Computed values

DFT (PBEsol) run on Zr2MoRh (P4/mmm), neutral molybdenum vacancy defect, pure-element reservoirs, 32-atom supercell finished: E_f = 1.76 eV
DFT (PBEsol) run on MnCuGa (P-62m), (10-10) surface, 8.1 Å film finished: N(E) within ~0.2 eV of E_F = 0.637 states/eV per atom, spin polarization ratio near the Fermi energy = -45.07 %, maximum spin magnetic moment on a single atom = 3.432 μB
DFT-LDA run on TaFeSi (100) (Pnma), 9.2 Å slab (remark: doubtful: the result may owe much to the strain of another method's geometry) finished: WF = 4.94 eV
r2SCAN meta-GGA run on BaCoTaO5 (C2/c), neutral hydrogen in an interstitial position, periodic cell with 32 atoms finished: total spin moment per cell = 15 μB, maximum spin magnetic moment on a single atom = 2.848 μB
HSE06 hybrid DFT run on ZrS (zirconium monosulfide) (P4/nmm), phosphorus-for-sulfur substitution, 1/16 substitution finished: N(E) within ~0.4 eV of E_F = 0.466 states/eV per atom
SCAN+rVV10 run on NaAlPb2O6 (R3), palladium-for-sodium substitution, 1/4 substitution (remark: doubtful: it includes the strain energy of another functional's geometry) finished: substitution energy E_sub = 3.20 eV
DFT (PBEsol) run on BaCu2S2 (001) (Pnma), 10.2 Å slab finished: computed bandgap energy = 0.57 eV; vs experimental value: bulk BaCu2S2 (α, Pnma): band gap = 2.3 eV
r2SCAN meta-GGA run on MnCo3Ga2 (010) (Cmmm), 11.9 Å slab finished: net magnetic moment μ = 1.02 μB/atom
r2SCAN meta-GGA run on Ca4Au5Si3 (Cm), neutral calcium vacancy defect (next to 7 Au, 4 Ca and 5 Si), periodic cell with 36 atoms finished: average outward relaxation of the first-neighbor shell around the defect = -0.032 Å, maximum change in position of a host atom = 0.096 Å
DFT (PBEsol) run on KTlS (P21/m) finished: bulk elastic modulus = 19 GPa
DFT (PBEsol) run on MgZrSb, (001) film, about 7 Å thick (on the ordered crystal's own axes), with Zn for the outermost Mg finished: N(E) within ~0.2 eV of E_F = 0.480 states/eV per atom
DFT (PBEsol) run on MnAu5Cu6 (Immm), (001) surface, 17.8 Å film finished: N(E) within ~0.2 eV of E_F = 0.378 states/eV per atom, spin polarization ratio near the Fermi energy = -20.46 %, maximum spin magnetic moment on a single atom = 3.774 μB
HSE06 hybrid DFT run on Sr2HfTe4 (010) (Pbam), 19.7 Å slab finished: specific surface energy = 0.46 J m-2
r2SCAN meta-GGA run on Ti5Ru4Pd (P4/mmm) finished: heat of formation = -0.76 eV/atom
r²SCAN+SOC run on HfZrNb2Sn2 (I4mm) finished: N(E) within ~0.4 eV of E_F = 0.551 states/eV per atom
DFT (PBEsol) run on Pd2Sn4Sb (R-3m), neutral tin vacancy defect (4-fold site), pure-element reservoirs, 28-atom supercell finished: E_f = 0.97 eV